DFT results

r2SCAN predicts that the (001) surface of MgCuAl2 (Cmcm) (7.0 Å film) has a density of electronic states g(E) within roughly 0.2 eV on either side of the Fermi level of 0.366 states/eV per atom.
PW91+SOC gives a thin film exposing the (10-10) face of Zn (roughly 11 angstroms thick) a density of electronic states g(E) within roughly 0.2 eV on either side of the Fermi level of 0.278 states/eV per atom.
PBE gives W3Ge2Si4 (C2/m, #12) a density of electronic states g(E) within roughly 0.2 eV on either side of the Fermi level of 0.113 states/eV per atom.
LDA gives an atomically thin sheet of YNbSe4 (P2/m, #10) (1 monolayer) a density of electronic states g(E) within roughly 0.2 eV on either side of the Fermi level of 0.159 states/eV per atom.
PBEsol predicts that the (1 0 0) surface of WAs2 (C2/m, #12) (film 16.0 angstroms in thickness) has a density of electronic states g(E) within roughly 0.2 eV on either side of the Fermi level of 0.584 states/eV per atom.
PBEsol predicts that the (1 1 0) surface of CsCl-type RuAl (film 8.5 angstroms in thickness) has a density of electronic states g(E) within roughly 0.2 eV on either side of the Fermi level of 0.885 states/eV per atom.
PBEsol gives the (1 0 0) surface of NiCu (C2/m, #12) (film 12.1 angstroms in thickness) a density of electronic states g(E) within roughly 0.2 eV on either side of the Fermi level of 1.135 states/eV per atom, a spin polarization near EF of -58.79 % and a largest single-site spin moment (m_max) of 0.430 μB.
r2SCAN gives the (100) surface of FeNi2 (I4/mmm) (6.3 Å film) a density of electronic states g(E) within roughly 0.2 eV on either side of the Fermi level of 0.789 states/eV per atom, a spin polarization near EF of -64.46 % and a largest single-site spin moment (m_max) of 3.190 μB.
r2SCAN gives LaRu2P2 (I4/mmm) a density of electronic states g(E) within roughly 0.2 eV on either side of the Fermi level of 0.501 states/eV per atom.
PBE+D3(BJ) predicts that an atomically thin sheet of InSbTe3 (C2/m, #12) (1 monolayer) (remark: doubtful) has a density of electronic states g(E) within roughly 0.2 eV on either side of the Fermi level of 0.069 states/eV per atom.
PBE predicts that the (0 0 1) surface of Ta4N5 (I4/m, #87) (film 8.5 angstroms in thickness) has a density of electronic states g(E) within roughly 0.2 eV on either side of the Fermi level of 0.359 states/eV per atom.
r2SCAN+rVV10 gives the (11-20) surface of HfNbCN (R3m, #160) (film 9.4 angstroms in thickness) (remark: doubtful) a density of electronic states g(E) within roughly 0.2 eV on either side of the Fermi level of 0.261 states/eV per atom.